Simulation summary

Compound  Space group  Case  Functional  Computed band gap [eV]  measured
Ba4Ag4ZnCoO4Se4  Cmmm, #65  -  hybrid DFT (HSE06)  1.58  -
BaAs2P  C2/m, #12  -  r2SCAN+SOC  0.68  -
FeAl3  P42/mnm  (001) surface, 12.6 Å film  DFT (r2SCAN)  0.20  -
ScAlN2  P3m1  (11-20) surface, 5.0 Å film  hybrid DFT (HSE06)  2.80  -
intermetallic MgZr2Rh(110)  P4mm, #99  9.1 Å film  DFT (LDA)  0.00  -
Mg2ZnNiF8  P-1  -  DFT (LDA)  1.09  -
YB4 (yttrium tetraboride)  P4/mbm, #127  (101) face, 3.5 Å film  hybrid DFT (HSE06)  0.00  bulk YB4 (tetragonal, P4/mbm): band gap = 0 eV (a metal, no gap)
thallium zirconium telluride Tl4ZrTe4  C2/m, #12  (110) face, 4.0 Å film  DFT (LDA)  0.36  -
NaBH3  P-1  (110) surface, 11.2 Å film  hybrid DFT (HSE06)  5.14  -
yttrium scandium selenide YScSe2  P-3m1, #164  (11-20) face, 9.5 Å film  HISS  0.00  -
titanium tin platinum selenide TiSn2Pt2Se10  C2/m, #12  2D sheet, 1 layer  HSE06+D3(BJ)  0.89  -
potassium rhodium phosphide KRh2P2  I4/mmm, #139  (101) face, 3.7 Å film  hybrid DFT (HSE06)  0.00  -
In2TeS  Cm  -  B3PW91  1.24  -
ScRh6Ga5  Cmmm  (010) surface, 19.2 Å film  HISS  0.00  -
Ga4SiO8(001)  C2/m, #12  15.1 Å film  hybrid DFT (HSE06)  2.89  -
intermetallic HfTiPd4Al2(11-20)  P-6m2, #187  10.6 Å film  DFT-PBEsol  0.00  -